We ran DD-r2SCAN on La on Hf's site next to Si on Hf's site in monoclinic HfO2 in P21/c (in its lowest form at each charge) (remark: not checked against measurements) and found that its lowest principal value of the elastic dipole (positive if it expands the crystal) (charge -1, Fermi level at the valence band top) is 0.4 eV, its middle principal value of the elastic dipole (positive if it expands the crystal) (charge -1, Fermi level at the valence band top) is 20.9 eV and its highest principal value of the elastic dipole (positive if it expands the crystal) (charge -1, Fermi level at the valence band top) is 23.4 eV.